Calculated properties

MnCrO4H (Pm); DFT-r2SCAN; calculated E_g^dir: 1.07 eV
Cd3LiRbS4 (Cm); DFT-HSE06; calculated E_g^dir: 2.63 eV
BeCsF3 (Pnma); r2SCAN+rVV10; calculated E_g^dir: 7.80 eV
Al3AgS5 (P1); r2SCANh; calculated E_g^dir: 4.02 eV; density: 3.02 g cm⁻³; formation energy ΔE_cp relative to the most competing phases: 12 meV per atom
VLiOF4 (P-1); DFT-r2SCAN; calculated E_g^dir: 2.35 eV
K2S2O7 (C2); DFT-HSE06; calculated E_g^dir: 7.07 eV; density: 2.01 g cm⁻³; vs measured: K2S2O7 (C2/c): density 2.512 g/cm³ (298 K)
Y2GeCl2 (P-3m1); HSEsol; calculated E_g^dir: 0.96 eV; density: 3.98 g cm⁻³
NaSbSe2 (C2/c); DFT-r2SCAN; calculated E_g^dir: 0.88 eV; vs measured: NaSbSe2 (Fm-3m): band gap 1.3 eV (298 K, approximate)
FeCs4SbCl12 (P4/mmm); r2SCAN+U+rVV10; calculated E_g^dir: 1.12 eV
ilmenite-type PbCaO3; DFT-HSE06; calculated E_g^dir: 3.06 eV
VRbCl3 (P63/mmc); HSE06+D3; calculated E_g^dir: 4.43 eV; density: 3.29 g cm⁻³
VCu2NaSe4 (Ama2); DFT-HSE06; calculated E_g^dir: 1.53 eV
SnGaLiSe4 (I-4); DFT-HSE06; calculated E_g^dir: 2.63 eV
Be2MgN2 (P-3m1); r2SCANh; calculated E_g^dir: 6.68 eV; density: 3.11 g cm⁻³
InSI (P3m1); DFT-HSE06; calculated E_g^dir: 0.70 eV
PdCu2Cl4 (C2/m), no spin; HSEsol; calculated E_g^dir: 2.60 eV; density: 3.87 g cm⁻³